Computed values

monoclinic HfO2 in P21/c, Co on Hf's site, net spin 3 μB at charge +2 and 2 μB at charge +1, in a metastable form at charge +1 by r²SCAN (remark: the same atoms are lower as another defect; the spin is unsure; one charge would lose its carrier to a band; the host also self-traps holes; such energies were too low in their lab check) → Franck-Condon photoionization energy for hole release from charge +2 0.44 eV
reaction SnCl4(OH2)(g) → SnCl4(g) + H2O(g) by r2SCAN-D4//ωB97X-D3(BJ) (remark: not checked against measurements) → BDE at 0 K 0.30 eV
the gas-phase dissociative ionization e⁻ + SbH2(NEtMe) → SbH(NEtMe) + H⁺ + 2 e⁻ by r2SCAN-D4//ωB97X-D3(BJ) (remark: not checked against measurements) → thermochemical onset at 0 K 16.14 eV
β-silicon nitride, P atom occupying a Si lattice site (P(Si)), total spin moment of 0 μB in the +1 charge state and 1 μB in the 0 charge state by HSE06 + one-dimensional multiphonon theory (remark: one charge is never the lowest (negative U); from an extrapolated curve; near or past the s-wave limit, so it only shows fast capture; such values missed their lab check badly, and real capture can be far faster) → direct NMP electron capture cross section, 300 K, charge state +1 8.8e-13 cm², direct NMP electron capture cross section, 150 K, charge state +1 1.9e-12 cm², direct NMP electron capture cross section, 450 K, charge state +1 5.4e-13 cm², Cn (300 K, direct multiphonon capture, defect charge q = +1 before capture) 1.2e-05 cm³/s, thermal activation energy of σn near 300 K, electron capture at q = +1 -0.03 eV
4-layer WSe2 with AbA BcB CbC BcB stacking, sites labeled bottom to top, uppercase for anions and lowercase for cations by HSE06 on r2SCAN+rVV10 geometries (remark: not checked against measurements) → projected weight of the lowest-energy conduction band state on layer 1 from the bottom 14 %, projected weight of the lowest-energy conduction band state on layer 2 from the bottom 32 %, projected weight of the lowest-energy conduction band state on layer 3 from the bottom 38 %, projected weight of the lowest-energy conduction band state on layer 4 from the bottom 16 %
NH2/H-terminated Si(100)-(2×1) (one of each per dimer, all NH2 on the same side of the dimer row), reaction NH2* + aniline → NHPh* + NH3, surface cell area 1.18 nm² by HSE06-D3(BJ)//r2SCAN+rVV10 (remark: r2SCAN+rVV10 missed its lab check on barriers) → activation barrier relative to the adsorbed state 1.49 eV, transition-state energy relative to the separated reactants 0.76 eV
*CH3CH2C(O)CHCHCCHCH → *CH3CH2C(O)CCHCCHCH + *H over Mo(110) by rev-vdW-DF2 (remark: this method missed its lab check) → ETS − EIS, with the adsorbed reactant as initial state 0.34 eV
a regular Zn-O bond near the interface of amorphous HfO2 on amorphous InGaZnO4, 0.4 Å into the amorphous HfO2 from interface 1, total charge 0, reaction: Zn-O + H2 → Zn-H + H-O by r2SCAN+rVV10 (remark: one path at one site in one model; the reactants have a lower arrangement; not checked against measurements) → ΔEIS vs. neutral site + H2(g) 1.33 eV
CH3NC(CH3)O adsorbed on Rh(111) by rev-vdW-DF2 (remark: this method missed its lab check) → formation energy (gas-phase reference states: CH4, NH3, H2O, H2) 2.14 eV
H_i near the interface of Al0.25Ga0.75N grown pseudomorphically on GaN(0001), 2.5 Å into the Al0.25Ga0.75N from interface 1, the Ga face, (0001), of GaN against Al0.25Ga0.75N, bonded to 1 N at charge +1, bonded to 3 Ga at charge -1 by HISS (remark: one site in one model; shallow levels aren't counted) → thermodynamically stable charge state for EF at the GaN valence band maximum 1 e, stable charge state for the Fermi level at the GaN conduction band minimum -1 e
(OH + H)/AlN(10-10) (1 OH per top Al site, 1 H per top N site), etch step *Al + *OH + HBr(g) → *Al-Br + H2O(g) (HBr turning OH into H2O), cell area 0.93 nm² by r2SCAN+rVV10 (remark: not checked against measurements; a barrierless path may exist; a higher saddle may lie on the way; the saddle covers only a later part of the step; the surface is metastable, as it has a lower form) → ΔE‡ relative to the initial state of the path 0.81 eV, transition-state energy relative to the separated reactants -0.09 eV
wurtzite-structure GaN with 33.3% of its cation sites occupied by La, (0001) film, -3% epitaxial strain, one Ga32La16N48 SQS supercell by LDA (remark: not checked against measurements; functionals disagree widely) → thickness-mode electromechanical coupling coefficient kt² 0.0 %
a-InGaZnO (In:Ga:Zn = 3:1:1), Zn atom (neighbours O at 1.94, 2.00 and 2.00 Å; H at 1.93 Å; nearest metal In at 3.09 Å; 1.93 Å from the defect) at an O vacancy holding one H (charge +1; as H on metal; the missing O was bonded to 2 In and 2 Zn; nearest metals Zn at 2.0 Å, In at 2.1 Å, In at 2.4 Å, Zn at 2.6 Å and Zn at 3.1 Å) by LAK ΔSCF on r2SCAN geometries (remark: not checked against measurements; a learned potential made the glass; without the cell's charged background, about 0.2 eV higher per unit of positive charge) → Zn 2p core-level binding energy shift relative to the Zn average in the defect-free film 0.29 eV
gas-phase formation of SiH2ClNHC(CH3)3 and HCl from SiH2Cl2 and (CH3)3CNH2 by protonolysis by CCSD(T)//ωB97X-D3(BJ) (remark: the same calculation in ωB97M-V missed its lab check on activation energies; the saddle lies below the separated products) → activation enthalpy ΔH‡ at 298 K for the singlet pathway from isolated reactants 17.3 kJ mol⁻¹
gaseous V(O)H3, name: trihydridooxovanadium by ωB97M-V//ωB97X-D3(BJ) (remark: spin-contaminated; lacks the spin-orbit correction) → ΔE_relax (cation, neutral geometry → rearranged cation geometry) -5.04 eV
free pair of neutral carbon and iodine atoms, lowest potential curve found, separated-atom asymptote set to zero by scalar-relativistic MP2 (remark: not checked against measurements; less sure, as one determinant describes the pair poorly; the basis may hold a barely bound electron too tightly) → pair potential V(r) at r = 0.15 Å 10407.5 eV